formula & space group & system & functional & remark & specific surface energy [J/m²] & experiment \\
\hline
La8PtAu2 & C2/m & (110) surface, 10.0 Å film & r2SCAN+D3(BJ) & doubtful: it includes the strain energy of another functional's geometry & 1.04 & - \\
Cs$_{2}$SrMnBr$_{6}$(10$\bar{1}$0) surface & P$\bar{3}$m1 & d$_{slab}$ = 13.3 Å & hybrid DFT (HSE06) & - & 0.06 & - \\
Mg2TiAu3 & P4/mmm & (101) surface, 12.1 Å film & CHGNet 0.3.0 (machine-learned potential) & - & 0.53 & - \\
Ba$_{4}$PdCuZn$_{2}$(11$\bar{2}$0) surface & P$\bar{6}$m2 & d$_{slab}$ = 11.2 Å & DFT (PBEsol) & - & 0.56 & - \\
Nb6Mo5Cu & Immm & (001) surface, 20.2 Å film & DFT (PBEsol) & - & 2.92 & - \\
SrMg$_{3}$La$_{2}$(101) surface & P4/mmm & d$_{slab}$ = 15.1 Å & DFT (PBEsol) & - & 0.86 & - \\
tin monoarsenide(10$\bar{1}$0) surface & P6$_{3}$/mmc & d$_{slab}$ = 10.3 Å & DFT (r2SCAN) & - & 0.54 & - \\
LaNiSi2 & R-3m & (11-20) surface, 7.8 Å film & TM & doubtful: it includes the strain energy of another functional's geometry & 1.48 & - \\
Fr$_{2}$Se(110) surface & Fm$\bar{3}$m & d$_{slab}$ = 8.9 Å & GAM & - & 0.17 & - \\
Pd$_{2}$Cu$_{7}$(0001) surface & P$\bar{3}$1m & d$_{slab}$ = 12.5 Å & SevenNet-0 (machine-learned potential) & - & 1.42 & - \\
K2CdSnS4 & I-42m & (100) surface, 15.4 Å film & hybrid DFT (HSE06) & - & 0.19 & - \\
yttrium orthoscandate(10$\bar{1}$1) surface & R$\bar{3}$ & d$_{slab}$ = 18.2 Å & AM05 & doubtful: it includes the strain energy of another functional's geometry & 1.68 & - \\
Cu3Zn & Pm-3m & (111) surface, 6.3 Å film & AM05 & doubtful: it includes the strain energy of another functional's geometry & 1.81 & - \\
Sc5IrNi4 & P4/mmm & (110) surface, 8.8 Å film & PET-OMat-S (machine-learned potential) & - & 1.27 & - \\
ordered WGe$_{0.5}$Si$_{1.5}$(010) surface & Immm & d$_{slab}$ = 4.0 Å & DFT (r2SCAN) & - & 2.26 & - \\
TaPt2 & I4/mmm & (001) surface, 4.2 Å film & r2SCAN+SOC & - & 2.52 & - \\
Hf$_{2}$Co$_{3}$Ge(10$\bar{1}$0) surface & P6$_{3}$/mmc & d$_{slab}$ = 8.6 Å & optPBE-vdW & doubtful: it includes the strain energy of another functional's geometry & 2.48 & - \\
LaIrRhSnP(100) surface & P4/nmm & d$_{slab}$ = 8.2 Å & PET-OMat-S (machine-learned potential) & - & 0.81 & - \\
CdAl4As4Se & R3m & (11-20) surface, 6.1 Å film & DFT (LDA) & doubtful: it includes the strain energy of another functional's geometry & 0.82 & - \\
CaMnRuGe$_{2}$(100) surface & I$\bar{4}$m2 & d$_{slab}$ = 4.0 Å & hybrid DFT (HSE06) & doubtful: it includes the strain energy of another functional's geometry & 1.25 & - \\
Ga$_{2}$Al$_{3}$As$_{4}$Sb(010) surface & Imm2 & d$_{slab}$ = 8.2 Å & PET-MAD-S 1.6 (machine-learned potential) & - & 0.73 & - \\
BaSr3Pd & I4mm & (100) surface, 12.1 Å film & PET-OMAD-S (machine-learned potential) & - & 0.31 & - \\
CuAl$_{5}$(110) surface & Pmmm & d$_{slab}$ = 9.0 Å & MACE-MPA-0 (machine-learned potential) & - & 0.72 & - \\
FePtPdNi(11$\bar{2}$0) surface & R3m & d$_{slab}$ = 8.0 Å & hybrid DFT (HSE06) & doubtful: it includes the strain energy of another functional's geometry & 1.62 & - \\
RhPd$_{5}$(010) surface & Cmmm & d$_{slab}$ = 17.4 Å & WC & doubtful: it includes the strain energy of another functional's geometry & 1.84 & - \\
titanium(11$\bar{2}$0) surface & R$\bar{3}$m & d$_{slab}$ = 7.2 Å & optB86b-vdW & doubtful: it includes the strain energy of another functional's geometry & 2.12 & Ti (phase not stated): mean surface energy 1.69 J/m² (at melting point) \\
TiTa$_{2}$Ru$_{5}$Al$_{2}$(101) surface & P4/mmm & d$_{slab}$ = 12.1 Å & hybrid DFT (HSE06) & doubtful: it includes the strain energy of another functional's geometry & 3.23 & - \\
Nb2Si & I4/mcm & (100) surface, 9.2 Å film & DFT (r2SCAN) & - & 3.05 & - \\
Ta$_{2}$Rh$_{2}$In(101) surface & I4/mmm & d$_{slab}$ = 9.3 Å & DFT (PBEsol) & - & 2.45 & - \\
Pt$_{5}$Cu(110) surface & P4/mmm & d$_{slab}$ = 3.9 Å & r2SCAN+SOC & doubtful: it includes the strain energy of another functional's geometry & 2.06 & - \\
TaMn$_{2}$Ge(110) surface & Fm$\bar{3}$m & d$_{slab}$ = 8.3 Å & DFT (PBEsol) & - & 2.34 & - \\
YHOS(010) surface & P2$_{1}$/m & d$_{slab}$ = 9.7 Å & DFT (LDA) & doubtful: it includes the strain energy of another functional's geometry & 0.98 & - \\